Calculated properties

amorphous Al2O3 surface with an OH density of 7.2 nm⁻², reaction PhPO3H2 → C6H6O3P* + H* (by O-H scission; PhPO3H2 = phenylphosphonic acid), supercell area of 1.11 nm²
functional: rev-vdW-DF2//r²SCAN+rVV10
remark: not checked against measurements; one patch of a glass that a learned potential made; other bonds change too; the slab has a lower form
energy of the adsorbed products relative to the separated reactants, with surface annealing: -2.24 eV